First-principles data

At the r2SCAN+rVV10 level, rhombohedral ScInTe2 [R-3m, no. 166] shows a mass per unit volume of 5.72 g/cm^3, a formation energy ΔEcp relative to the most competing phases of 21 meV per atom, a cohesive energy of 3.96 eV per atom and a density of states at the Fermi level of 0.13 per eV per atom.
According to r²SCAN, tetragonal Mg4CdTe5 [I-4, no. 82] has a mass per unit volume of 4.13 g/cm^3, a formation energy ΔEcp relative to the most competing phases of 2 meV per atom and a cohesive energy of 2.89 eV per atom.
At the r²SCAN level, orthorhombic Ti5WRe6 [Immm, no. 71] shows a mass per unit volume of 14.19 g/cm^3, a formation energy ΔEcp relative to the most competing phases of 5 meV per atom, a cohesive energy of 6.83 eV per atom and a density of states at the Fermi level of 0.50 per eV per atom.
At the r2SCAN+rVV10 level, monoclinic GdAg3Br6 [C2, no. 5] shows a mass per unit volume of 5.69 g/cm^3, a formation energy ΔEcp relative to the most competing phases of 23 meV per atom and a cohesive energy of 3.34 eV per atom.
According to r²SCAN, tetragonal LaIr4In6 [I-42m, no. 121] has a mass per unit volume of 10.99 g/cm^3, a formation energy ΔEcp relative to the most competing phases of 30 meV per atom, a cohesive energy of 4.64 eV per atom and a density of states at the Fermi level of 0.58 per eV per atom.
According to r2SCAN+rVV10, LiMgGaF6 [P42nm] has a mass per unit volume of 3.83 g/cm^3, a formation energy ΔEcp relative to the most competing phases of -17 meV per atom and a cohesive energy of 4.65 eV per atom.
According to r²SCAN, Sr2MgWO6 [C2/m] has a mass per unit volume of 6.45 g/cm^3, a formation energy ΔEcp relative to the most competing phases of -56 meV per atom and a cohesive energy of 6.04 eV per atom.
At the r2SCAN+rVV10 level, Al4CO4 [Cmc21] shows a mass per unit volume of 2.76 g/cm^3, a formation energy ΔEcp relative to the most competing phases of 27 meV per atom and a cohesive energy of 6.32 eV per atom.
According to HSE06, trigonal PmTiSbO6 [P312, no. 149] has a mass per unit volume of 5.81 g/cm^3 and a formation energy ΔEcp relative to the most competing phases of -1 meV per atom.
At the r²SCAN level, orthorhombic Ag3PSe4 [Pmn21, no. 31] shows a mass per unit volume of 5.71 g/cm^3, a formation energy ΔEcp relative to the most competing phases of 2 meV per atom and a cohesive energy of 2.92 eV per atom.
According to r²SCAN, rhombohedral UHfTa2C4 [R3m, no. 160] has a mass per unit volume of 13.92 g/cm^3, a formation energy ΔEcp relative to the most competing phases of 57 meV per atom, a cohesive energy of 7.99 eV per atom and a density of states at the Fermi level of 0.50 per eV per atom.
At the r2SCAN+rVV10 level, monoclinic Sr2Cd2Bi3 [C2/m, no. 12] shows a mass per unit volume of 7.47 g/cm^3, a formation energy ΔEcp relative to the most competing phases of 2 meV per atom, a cohesive energy of 2.68 eV per atom and a density of states at the Fermi level of 0.01 per eV per atom.
At the r2SCAN+rVV10 level, tetragonal Cu2BeSiTe4 [I-4, no. 82] shows a mass per unit volume of 5.66 g/cm^3, a formation energy ΔEcp relative to the most competing phases of 7 meV per atom and a cohesive energy of 3.55 eV per atom.
At the r²SCAN level, orthorhombic Ba3Ag4Au4 [Immm, no. 71] shows a mass per unit volume of 9.11 g/cm^3, a formation energy ΔEcp relative to the most competing phases of 36 meV per atom, a cohesive energy of 3.34 eV per atom and a density of states at the Fermi level of 0.31 per eV per atom.
At the r²SCAN level, hexagonal Hf4Zr6Ga3Sb3 [P-62m, no. 189] shows a mass per unit volume of 9.06 g/cm^3, a formation energy ΔEcp relative to the most competing phases of 49 meV per atom, a cohesive energy of 5.40 eV per atom and a density of states at the Fermi level of 0.46 per eV per atom.
According to r2SCAN+rVV10, NiTe [R-3m] has a mass per unit volume of 7.84 g/cm^3, a formation energy ΔEcp relative to the most competing phases of 63 meV per atom, a cohesive energy of 3.85 eV per atom and a density of states at the Fermi level of 0.51 per eV per atom. Measurements on NiTe (NiAs type, P63/mmc) find a density of 8.08 g/cm³ (powder, pycnometry). Measurements on NiTe (P63/mmc) find a cohesive energy of 660 kJ/mol (heats of formation).
At the r2SCAN+rVV10 level, monoclinic As2Te3 (arsenic tritelluride) [P21/c, no. 14] shows a mass per unit volume of 5.74 g/cm^3, a formation energy ΔEcp relative to the most competing phases of 23 meV per atom and a cohesive energy of 2.71 eV per atom. In the lab, it shows a density of 6.1 g/cm³. In the lab, As2Te3 (C2/m) shows a cohesive energy of 2.64 eV per atom (heats of formation).
According to r²SCAN, triclinic Zr20Ru4Sb8H [P1, no. 1] (spin-unpolarized) has a mass per unit volume of 7.66 g/cm^3, a cohesive energy of 5.57 eV per atom and a density of states at the Fermi level of 0.734 per eV per atom.
At the B3LYP level, Pb7PtZr8O24 [P1] shows a mass per unit volume of 7.77 g/cm^3 and a formation energy ΔEcp relative to the most competing phases of 97 meV per atom.
At the r²SCAN level, tetragonal Cu2Ag [I4/mmm, no. 139] shows a mass per unit volume of 9.70 g/cm^3, a formation energy ΔEcp relative to the most competing phases of 52 meV per atom, a cohesive energy of 3.50 eV per atom and a density of states at the Fermi level of 0.30 per eV per atom.
At the optB86b-vdW level, orthorhombic AgHgBr3 [Cmc21, no. 36] shows a mass per unit volume of 6.17 g/cm^3 and a formation energy ΔEcp relative to the most competing phases of 25 meV per atom.
At the r²SCAN level, orthorhombic ZrMoAl [Amm2, no. 38] shows a mass per unit volume of 6.63 g/cm^3, a formation energy ΔEcp relative to the most competing phases of 22 meV per atom, a cohesive energy of 5.33 eV per atom and a density of states at the Fermi level of 0.85 per eV per atom.
According to r2SCAN+rVV10, trigonal In2GeSe2 [P-3m1, no. 164] has a mass per unit volume of 5.42 g/cm^3, a formation energy ΔEcp relative to the most competing phases of 6 meV per atom and a cohesive energy of 3.47 eV per atom.
At the r2SCAN+U+rVV10 level, triclinic Ni4ScSb3O12 [P1, no. 1] shows a mass per unit volume of 6.39 g/cm^3 and a formation energy ΔEcp relative to the most competing phases of 107 meV per atom.
At the r²SCAN level, Zr63Ru [Im-3m] shows a mass per unit volume of 6.59 g/cm^3, a formation energy ΔEcp relative to the most competing phases of 99 meV per atom, a cohesive energy of 5.62 eV per atom and a density of states at the Fermi level of 1.47 per eV per atom.
According to r²SCAN, RuGe [Pm-3m] has a mass per unit volume of 10.58 g/cm^3, a cohesive energy of 5.29 eV per atom and a density of states at the Fermi level of 0.182 per eV per atom.
At the r²SCAN level, Li3LaP2 [P-3m1] shows a mass per unit volume of 3.43 g/cm^3, a formation energy ΔEcp relative to the most competing phases of -17 meV per atom and a cohesive energy of 3.73 eV per atom.
According to r²SCAN, PbSe2 [I4/mcm] has a mass per unit volume of 7.41 g/cm^3, a formation energy ΔEcp relative to the most competing phases of 43 meV per atom and a cohesive energy of 3.03 eV per atom.
At the r²SCAN level, rhombohedral Mg8Mn3O11 [R-3m, no. 166] shows a mass per unit volume of 4.16 g/cm^3, a formation energy ΔEcp relative to the most competing phases of 24 meV per atom and a cohesive energy of 5.14 eV per atom.
At the r2SCAN+U level, WP2O7 [Pa-3] shows a mass per unit volume of 4.17 g/cm^3 and a formation energy ΔEcp relative to the most competing phases of 38 meV per atom.
At the r²SCAN level, orthorhombic Li3RhH4 [Cmcm, no. 63] shows a mass per unit volume of 2.90 g/cm^3, a formation energy ΔEcp relative to the most competing phases of -15 meV per atom and a cohesive energy of 2.91 eV per atom.
According to r2SCAN+rVV10, monoclinic PdIn16Ge16Te47 [Cm, no. 8] has a mass per unit volume of 5.97 g/cm^3, a formation energy ΔEcp relative to the most competing phases of 21 meV per atom and a cohesive energy of 3.12 eV per atom.